First-principles data

According to SevenNet-0 (machine-learned potential), Mg2IrCu3 (space group R-3m) has a V/N of 14.9 Å^3/atom.

At the PET-MAD-S 1.6+D3(BJ) (machine-learned potential) level, RbSiH2 (space group C2) (-1% (100) biaxial strain) shows a V/N of 24.1 Å^3/atom.

At the r²SCAN level, Rb6OTe2 (space group P-3m1) shows a V/N of 37.3 Å^3/atom.

At the optB88-vdW level, GeSn4SeTe4 (space group I4mm) shows a V/N of 32.7 Å^3/atom.